At the HSE06 level, hydrogen at an interstitial site adjacent to a substitutional arsenic impurity at the silicon site in low quartz (SiO$_2$) (M$_{tot}$ = 0 μ_B at q = +2, M$_{tot}$ = 1 μ_B at q = +1) (remark: it has rearranged away from the named sites; one charge is never the lowest (negative U); the pair isn't bound at some charges) shows a transition level above valence band (+2/+1) of 2.91 eV and a transition level below conduction band (+2/+1) of 4.91 eV.
At the LAK level, substitutional La on the Hf site in the W(001)/orthorhombic Hf$_{0.5}$Zr$_{0.5}$O$_2$/W(001) stack (interface 1, 2.4 Å from the electrode's outermost plane, site with 6 O neighbours, 7.5×10¹³ per cm²) (remark: one site in one model; includes another atom's leaving its site; not checked against measurements) shows a formation energy at the electrode's Fermi level (against double hcp La and hcp Hf) of -0.40 eV.
According to optB88-vdW//rev-vdW-DF2, the reaction Ru(chd)* + O* → Ru* + cyclo[CH(O)CH2CH2CHCHCH]* on Ru(10-11) (chd: 1,3-cyclohexadiene) (remark: this method puts whole depositions too far uphill) has a reaction energy (each species adsorbed separately) of 0.82 eV.
At the ωB97M-V/C-PCM//B3LYP-D4 level, Si–O bond breaking in Si(OH)$_3$-OHf(OH)$_3$ (a cluster representing hafnium silicate) via H$_3$O⁺-assisted hydrolysis in water (3 added explicit waters, c(etchant) = 1 mol/L, along the associative path) (remark: this method missed its lab check; the change with temperature is unreliable; the metal has fewer neighbors than in many solids, so may react far more easily than its film; the metal may hold too few waters; forms with a further bridge, which can be much lower, were left out) shows a log10 of the Eyring rate per bond in s⁻¹ (80 °C, 1 mol/L of etchant) of 1.5 and a log10 of the Eyring rate per bond in s⁻¹ (160 °C, 1 mol/L of etchant) of 3.5.
According to scalar-relativistic CCSD(T), an isolated system of one neutral fluorine atom and one neutral osmium atom (collision: head-on, energy: CM frame, electronic state: lowest found) (remark: not checked against measurements; lacks spin-orbit coupling, which matters here) has a distance of closest approach (at 1 eV) of 1.436 Å, a distance of closest approach (at 3 eV) of 1.389 Å, a distance of closest approach (at 10 eV) of 1.276 Å, a distance of closest approach (at 30 eV) of 1.115 Å and a distance of closest approach (at 100 eV) of 0.896 Å.
At the one-shot HSE06 on r2SCAN+rVV10 orbitals and geometries level, a free-standing (011) slab of monoclinic (P21/c) ZrO$_2$ with 5 cation layers (no adsorbates) (remark: not checked against measurements; the k-mesh can miss a band edge) shows an ionisation energy (face with the higher vacuum level) of 7.22 eV, an ionisation energy (face with the lower vacuum level) of 6.84 eV, an electron affinity (face with the higher vacuum level) of 2.04 eV, an electron affinity (face with the lower vacuum level) of 1.66 eV and a calculated band gap (counting any surface states) of 5.18 eV.
According to rev-vdW-DF2, the reaction MoHCp(CO)* → MoH(CO)* + (Cp)* on Mo(110) (remark: this method puts whole depositions too far uphill) has a reaction energy (each species adsorbed separately) of 0.27 eV.
According to HSE06, a single Se atom adsorbed on a suspended 2H-WSe$_2$ monolayer (remark: not checked against measurements) has a binding energy of the free neutral atom to the sheet (positive if bound) of 0.94 eV.
At the RPBE on r2SCAN+rVV10 geometries level, a single Rh atom on unsupported pristine single-layer graphene at 2% equibiaxial tensile strain (remark: not checked against measurements) shows a barrier to pass through the sheet from where it lands of 8.26 eV.
At the transition-state theory on optB88-vdW//r2SCAN+rVV10 level, AlCl3 adsorbed on clean W(110) (surface cell area 1.13 nm², p = 10 Pa) (remark: not checked against measurements) shows a log10 of the equilibrium fractional coverage by the intact molecule, ignoring reactions (250 °C) of 0.0.
At the PBEsol on HSE06 geometries level, an oxygen interstitial adjacent to an oxygen interstitial in α-Al$_2$O$_3$ (charge +2, spin 1, about C1 symmetry, nucleus: Al with 6 O at 1.83 to 2.00 Å, 1.86 Å from the atom with the most spin) shows a quadrupole coupling eQVzz/h of ²⁷Al of -3.36 MHz and a net spin on the atom (in its Voronoi cell) of -0.003 electrons.
According to PBE0-D3(BJ)//ωB97X-D3(BJ), the reaction SnHI(g) + e⁻ → SnI⁺(g) + H(g) + 2e⁻ (remark: not checked against measurements) has a thermochemical threshold energy at 0 K of 9.40 eV.
At the PBEsol with a finer k-mesh on r2SCAN+rVV10 geometries level, a wurtzite Al$_{0.67}$Sc$_{0.33}$N(0001) thin-film capacitor with its top and bottom Mo(110) electrodes shorted together (8 cation planes thick, ordered alloy with zigzag chains of the rarer cation, bcc Mo strained to fit the film, abrupt single-domain model, with 1 N added for each outermost cation at its top interface, at the top electrode) (remark: the same calculation in r2SCAN+rVV10 missed its lab check; an electrode reconstructed; includes any change in the interface's bonding) shows a change in the electron barrier on polarization switching (pointing away from the electrode minus toward it) of 0.04 eV.
According to PBEsol ΔSCF on HSE06 geometries, a Si atom (bonded to 1 H at 1.48 Å, 1 O at 1.65 Å and 2 Si at 2.34 Å; 0.5 Å into the Si from the Si/SiO2 interface at the channel's upper face) in a stack of La-doped HfO$_2$/SiO$_2$ gate stack on Si(001) (remark: atoms' shifts narrowly missed their lab check; one small model of the interface; the frozen core made Si's shifts 12% too large in test molecules) has a core-level Si 2p binding-energy shift (relative to the mean line inside the Si) of 1.00 eV, an initial-state part of the Si 2p shift (relative to the mean line inside the Si) of 0.40 eV and a final-state (screening) part of the Si 2p shift (relative to the mean line inside the Si) of 0.60 eV.
At the RPBE ΔSCF on r2SCAN+rVV10 geometries level, a surface O atom (bonded to H and 3 Ti; donating an H bond to N; level with the adsorbate-free surface's top heavy atom) beside reacted N2O (split into N2 (with no bond to the surface) and O (on Ti)) on TiN(111) slab capped by a complete O plane in place of the next N plane, with one O–H bond per three capping O atoms (adsorbed at an areal density of 1.08/nm²) (remark: its lab check passed, but had no case like this; an idealized termination; other products may be lower) shows a core-level O 1s binding energy (from the Fermi level, calibrated to one measured line) of 532.30 eV.
According to r2SCAN+rVV10, atomic O adsorbed on a free monolayer of h-BN (areal density of adsorbates: 0.74 nm⁻²) has a shortest bond from adsorbate O to surface N of 1.50 Å and a shortest bond from adsorbate O to surface B of 1.46 Å.
According to harmonic transition-state theory on optB88-vdW//rev-vdW-DF2, the reaction CH3CH(CH3)NCH2* → CH3CH(CH3)NCH* + H* on Ni(111) (remark: the same calculation in rev-vdW-DF2 missed its lab check on barriers) has a log10 of the forward rate constant in s⁻¹ (200 °C) of 10.7, a log10 of the forward rate constant in s⁻¹ (300 °C) of 11.2, a log10 of the forward rate constant in s⁻¹ (400 °C) of 11.5, a log10 of the backward rate constant in s⁻¹ (300 °C, per site at unit coverages) of 6.8 and a log10 of the reaction probability per collision from the gas (300 °C) of 0.0.
At the r2SCAN+rVV10 level, the reaction Hf-O + H2O → Hf-OH + H-O of one molecule with one Hf-O bond in amorphous HfAl2O5 (at one 2.07 Å bond picked for a low transition state, with the attacked Hf bonded to 7 O, and the leaving O to 2 Al and 1 Hf at angles of 103° and 104° to the bond) (remark: this method missed its lab check on reaction energies; a learned potential made the glass; other bonds change too; the search is unsure in glasses with a metal; the attacked bond doesn't fully break; includes a lasting rearrangement of the glass) shows a reaction energy (from the free gas and the empty glass, negative if favourable) of -0.82 eV.
At the transition-state theory on RPBE//r2SCAN+rVV10 level, the reaction N2(g) → N2* (addition to dangling bonds; one N atom bonds to each site) at two neighbouring atoms of a step's edge (bare C and bare C) on otherwise H-covered 4H-SiC(0001) with bilayer steps (2.62 nm² cell) (remark: r2SCAN+rVV10 missed its lab check on barriers; a spin crossing wasn't calculated; its electronic state is in doubt) shows a log10 of the rate of crossing the barrier in s⁻¹ (from the gas at 1 Torr, per free site, 1100 °C) of -1.6, a log10 of the rate of crossing the barrier in s⁻¹ (from the gas at 1 Torr, per free site, 1350 °C) of -0.8 and a log10 of the rate of crossing the barrier in s⁻¹ (from the gas at 1 Torr, per free site, 1600 °C) of -0.1.
At the ωB97M-V//ωB97X-D3(BJ) level, the gas-phase reaction SiCl3(CH2CH2CH3) + Si(OCH3)(OSiH3)3 → Si(OSiH3)3(OSiCl2(CH2CH2CH3)) + CH3Cl (second reactant: a molecular model of a methoxy group; surface modeled: silica) (remark: not checked against measurements) shows a reaction enthalpy at 298 K of -67.1 kJ/mol, a Gibbs energy of reaction at 100 °C and 1 bar of -46.9 kJ/mol, a Gibbs energy of reaction at 200 °C and 1 bar of -41.6 kJ/mol, a Gibbs energy of reaction at 300 °C and 1 bar of -36.4 kJ/mol and a Gibbs energy of reaction at 400 °C and 1 bar of -31.3 kJ/mol.
According to PBEsol on r2SCAN geometries, Ni migration by the vacancy mechanism in TiAlN2 (space group I41/amd) (an ordered alloy, on N's site, paired with a vacancy of N) (remark: not checked against measurements; activation energies built on it missed their lab check) has a migration barrier (in all three dimensions) of 3.35 eV and a top of the highest hop in which the guest moves (above the lowest guest-vacancy pair) of 1.13 eV.
At the LDA on r2SCAN+rVV10 geometries level, a free-standing (101) slab of monoclinic (P21/c) HfO$_2$ with 8 cation layers (2 H$_2$O adsorbed on each surface per 41 Å² cell) (remark: not checked against measurements) shows an energy relative to the bulk monoclinic (P21/c) phase and free H2O at 0 K of 78.0 meV per cation.
According to ωB97M-V//ωB97X-D3(BJ), the gas-phase ion-pair formation e⁻ + Cu(acac)(N2) → Cu(N2)⁺ + acac⁻ + e⁻ (acac: acetylacetonato) (remark: not checked against measurements) has a thermochemical threshold energy at 0 K of 8.03 eV.
According to harmonic transition-state theory on RPBE//rev-vdW-DF2, CHC(CF$_3$)O* → CC(CF$_3$)O* + H* on Ir(111) has a log10 of the forward rate constant in s⁻¹ (200 °C) of 5.6, a log10 of the forward rate constant in s⁻¹ (300 °C) of 6.9, a log10 of the forward rate constant in s⁻¹ (400 °C) of 7.9 and a log10 of the backward rate constant in s⁻¹ (300 °C, per site at unit coverages) of 8.6.
According to r2SCAN on r2SCAN+rVV10 geometries, intact adsorbed NH3 on pristine RuAl (110) facet (adsorbed at an areal density of 1.00/nm²) has a work function with the adsorbate of 3.86 eV.
According to r2SCAN, an O atom (bonded to 1 In, 1 Ga and 2 Zn; to 1 In, 1 Ga and 1 Zn without the defect; 2.92 Å from the defect) at an O vacancy holding one H (charge +1; as H on metal; the missing O was bonded to 1 In, 1 Ga and 2 Zn; nearest metals Zn at 1.7 Å, Zn at 1.8 Å, Ga at 2.1 Å, In at 3.0 Å and Zn at 3.2 Å) in amorphous phase of InGaZnO$_4$ (3 K/ps quench) (remark: such values missed their lab check; a learned potential made the glass; includes a lasting rearrangement of the glass) has a quadrupole coupling C_Q of ¹⁷O of -2.26 MHz and a field-gradient asymmetry η of 0.47.
At the HSE06 ΔSCF on r2SCAN geometries level, a substitutional tin impurity at the silicon site in β-Si$_3$N$_4$ (charge 0, atom: Si with 4 N at 1.69 to 1.74 Å, 3.1 Å from the defect) (remark: such values missed their lab check; the frozen core may make Si's shifts 10 to 20% too large) shows a core-level Si 2p binding-energy shift (relative to the perfect crystal) of -0.17 eV.
At the rev-vdW-DF2//r2SCAN+rVV10 level, the etch step (*Ge)GeH3 + H(g) → *Ge• + GeH4(g) (H• breaking the last Ge-Ge back bond; once the site has reacted with 2 H2) on Si$_{0.5}$Ge$_{0.5}$(100)-2×1 capped with one H per dimer atom (1.22 nm^2 surface supercell) (remark: r2SCAN+rVV10 missed its lab check on barriers; its electronic state is in doubt; no saddle was found; one random arrangement of the alloy; semilocal DFT tends to lower or remove radicals' barriers) shows an overall barrier (largest rise from any state to a later one, desorption included) of 0.24 eV.
According to ωB97M-V//ωB97X-D3(BJ), gaseous Mo(CO)4(OH2) (name: aquatetracarbonylmolybdenum) has a change in the cation's energy on relaxing from the neutral's geometry of -0.40 eV and a change in the anion's energy on relaxing from the neutral's geometry of -0.30 eV.
According to r2SCAN-D4//ωB97X-D3(BJ), the gas-phase abstraction reaction of WCl$_6$ with CH$_3$ to give WCl$_5$ and CH$_3$Cl (remark: the same calculation in ωB97M-V missed its lab check on transition metals' reaction enthalpies; strong spin-orbit coupling is left out) has a reaction enthalpy at 298 K of -88.4 kJ/mol.
According to r2SCAN+rVV10 on rescaled rev-vdW-DF2 geometries, S_Pt in Pt(111) (site depth 4.6 Å) (remark: the same calculation in rev-vdW-DF2 missed its lab check on pure metals) has a substitution energy (S taken from gaseous H2S minus H2, Pt returned to solid Pt) of 0.96 eV.
According to RPBE//rev-vdW-DF2, the reaction Al(Me-amd)(CH3)2* → Al(CH3)2* + Me-amd* on Al-terminated θ-CuAl2(001) (Me-amd: N,N'-dimethylacetamidinate) (remark: this method puts whole depositions too far uphill) has a reaction energy (each species adsorbed separately) of -0.18 eV.